First-principles data

Task: estimate the PET-MAD-S 1.6 (machine-learned potential) result for Hf2Zr3TiN6 (space group Cm).
Answer: Voigt–Reuss–Hill shear modulus 134.2 GPa, VRH-averaged elastic modulus E 333.4 GPa, ν (Hill average) 0.242, longitudinal wave speed cL in a polycrystal 6.585 km s⁻¹, polycrystalline shear wave velocity 3.841 km s⁻¹ and θD from elastic constants 560.3 K

In the lab, CdSnO3 (perovskite structure, Pnma) shows a longitudinal speed of sound of 6.33 km/s (polycrystal) and a transverse speed of sound of 3.38 km/s (polycrystal).
Q: What does SevenNet-l3i5 (machine-learned potential) give for CdSnO3 (space group #12)?
A: The Voigt–Reuss–Hill shear modulus is 24.93 GPa, the VRH-averaged elastic modulus E is 68.92 GPa, the ν (Hill average) is 0.382, the longitudinal wave speed cL in a polycrystal is 4.529 km s⁻¹, the polycrystalline shear wave velocity is 1.977 km s⁻¹ and the θD from elastic constants is 272.4 K.

Q: What does MACE-MPA-0 (machine-learned potential) give for Ni3Sn2Bi2 (space group Cm)?
A: The Voigt–Reuss–Hill shear modulus is 32.78 GPa, the VRH-averaged elastic modulus E is 86.36 GPa, the ν (Hill average) is 0.318, the longitudinal wave speed cL in a polycrystal is 3.516 km s⁻¹, the polycrystalline shear wave velocity is 1.819 km s⁻¹ and the θD from elastic constants is 223.7 K.

Q: What does PET-MAD-S 1.6 (machine-learned potential) give for Ca6PAs3 (space group #166)?
A: The Voigt–Reuss–Hill shear modulus is 19.59 GPa, the VRH-averaged elastic modulus E is 50.60 GPa, the elastic tensor component C11 is 62.68 GPa, the elastic tensor component C12 is 27.33 GPa, the elastic tensor component C13 is 28.48 GPa and the elastic tensor component C33 is 70.96 GPa.

Q: What does rigid-ion Morse (force field) give for CuScSn2O6 (space group #146)?
A: The Voigt–Reuss–Hill shear modulus is 81.83 GPa, the VRH-averaged elastic modulus E is 206.4 GPa, the elastic tensor component C11 is 294.9 GPa, the elastic tensor component C12 is 111.4 GPa, the elastic tensor component C13 is 76.87 GPa and the elastic tensor component C33 is 207.0 GPa.

Q: What does PET-OMAD-S (machine-learned potential) give for Sn2GeSi3N8 (space group #6)?
A: The Voigt–Reuss–Hill shear modulus is 66.99 GPa, the VRH-averaged elastic modulus E is 176.8 GPa, the ν (Hill average) is 0.320, the empirically predicted hardness HV is 10.12 GPa, the longitudinal wave speed cL in a polycrystal is 7.289 km s⁻¹ and the polycrystalline shear wave velocity is 3.752 km s⁻¹.

Task: estimate the GGA-PBE result for NiZrF6 (space group #225).
Answer: Voigt–Reuss–Hill shear modulus 34.78 GPa, VRH-averaged elastic modulus E 91.52 GPa, elastic tensor component C11 191.9 GPa, elastic tensor component C12 28.32 GPa, elastic tensor component C44 17.94 GPa and maximum local spin moment 1.696 Bohr magnetons

Q: What does PET-OMAD-S (machine-learned potential) give for AlGaO3 (space group #161)?
A: The Voigt–Reuss–Hill shear modulus is 120.8 GPa, the VRH-averaged elastic modulus E is 307.3 GPa, the elastic tensor component C11 is 414.6 GPa, the elastic tensor component C12 is 162.0 GPa, the elastic tensor component C13 is 120.9 GPa and the elastic tensor component C33 is 384.8 GPa.

In the lab, Ge (Fd-3m) shows a Young's modulus of 128 GPa, a Poisson's ratio of 0.28, a longitudinal speed of sound of 5400 m/s (low frequency) and a transverse speed of sound of 3.1 km/s (293 K). In the lab, Ge (diamond, Fd-3m) shows a shear modulus of 56.6 GPa (isotropic polycrystal average).
Task: estimate the PET-MAD-S 1.6 (machine-learned potential) result for beta-tin Ge (space group I41/amd).
Answer: Voigt–Reuss–Hill shear modulus 36.24 GPa, VRH-averaged elastic modulus E 93.54 GPa, relative energy ΔE vs. the lonsdaleite-type polymorph 353.1 meV/atom, ν (Hill average) 0.290, longitudinal wave speed cL in a polycrystal 4.363 km s⁻¹ and polycrystalline shear wave velocity 2.371 km s⁻¹

Task: estimate the MACE-MPA-0 (machine-learned potential) result for RuCu (space group #166).
Answer: Voigt–Reuss–Hill shear modulus 78.20 GPa, VRH-averaged elastic modulus E 208.9 GPa, elastic tensor component C11 354.7 GPa, elastic tensor component C12 195.4 GPa, elastic tensor component C13 125.7 GPa and elastic tensor component C33 318.4 GPa

Q: What does optB88-vdW give for LaGaO3 (space group Pm-3m)?
A: The Voigt–Reuss–Hill shear modulus is 108.2 GPa, the VRH-averaged elastic modulus E is 270.5 GPa, the elastic tensor component C11 is 318.1 GPa, the elastic tensor component C12 is 111.5 GPa and the elastic tensor component C44 is 111.6 GPa.

Task: estimate the SevenNet-l3i5 (machine-learned potential) result for La2LuAlO6 (space group #148).
Answer: Voigt–Reuss–Hill shear modulus 61.19 GPa, VRH-averaged elastic modulus E 162.7 GPa, elastic tensor component C11 271.0 GPa, elastic tensor component C12 125.8 GPa, elastic tensor component C13 97.83 GPa and elastic tensor component C33 250.8 GPa